Calculated properties

Compound & Space group & System & Method & Remark & Result \\
\hline
monoclinic AlVO$_4$ (aluminum vanadate) & C2/m, monoclinic & O-site Cl, 4i Wyckoff site with reduced coordinates (0.14, 0, 0.01) & r2SCAN with HSE06 band edges & further charges may be stable & transition level above valence band (+1/0) 2.56 eV; transition level below conduction band (+1/0) 1.31 eV \\
α-titanium nitride iodide & Pmmn, orthorhombic & Ti-site Ce & r2SCAN+rVV10 with HSE06 band edges & further charges may be stable & transition level above valence band (+2/0) 0.02 eV; transition level below conduction band (+2/0) 0.53 eV \\
monoclinic Cu$_2$CdGeSe$_2$S$_2$ & C2, monoclinic & Cd-site In & HSE06 hybrid DFT & - & transition level above valence band (+1/0) 1.19 eV; transition level below conduction band (+1/0) 0.01 eV \\
monoclinic ZnRhF$_5$ & C2/c, monoclinic & Zn self-interstitial & r2SCAN with HSE06 band edges & further charges may be stable & transition level above valence band (+2/+1) 1.90 eV; transition level below conduction band (+2/+1) 1.33 eV \\
rhombohedral Bi$_6$WO$_{12}$ & R-3, rhombohedral & Bi-site Sn & HSE06 hybrid DFT & - & transition level above valence band (+1/-1) 2.17 eV; transition level below conduction band (+1/-1) 1.16 eV \\
MgBeSn2As4 & I-4 & Mg vacancy & r2SCAN+rVV10 with HSE06 band edges & - & transition level above valence band (+2/+1) 0.07 eV; transition level below conduction band (+2/+1) 1.20 eV; transition level above valence band (+1/0) 0.25 eV; transition level below conduction band (+1/0) 1.01 eV; transition level above valence band (0/-2) 0.63 eV; transition level below conduction band (0/-2) 0.64 eV \\
Cd4Se3S & Pmn21 & interstitial H & HSE06 hybrid DFT & - & transition level above valence band (+1/0) 1.70 eV; transition level below conduction band (+1/0) 0.02 eV \\
α-BaZn$_2$As$_2$ & - & Ba-site Pr & HSE06 hybrid DFT & further charges may be stable; 4f levels left out & transition level above valence band (+1/0) 0.78 eV; transition level below conduction band (+1/0) 0.00 eV \\